Simulation summary

trigonal BaAg<sub>2</sub>Se<sub>2</sub> (P-3m1)
functional: r2SCAN+rVV10 shifted to the HSE06 gap
RI (long-wavelength limit): 2.62
high-frequency relative permittivity: 6.88
index of refraction at 589 nm: 2.90
zero-frequency electronic birefringence Δn(0): 0.025
589 nm birefringence: 0.003
direct absorption onset at α = 1 μm⁻¹: 1.66 eV

monoclinic MgCoP<sub>2</sub>O<sub>7</sub> (P2<sub>1</sub>/c)
functional: r2SCAN+U
average partial charge on magnesium by Bader partitioning: 1.78 e
average partial charge on cobalt by Bader partitioning: 1.51 e
average partial charge on phosphorus by Bader partitioning: 3.90 e
average partial charge on oxygen by Bader partitioning: -1.58 e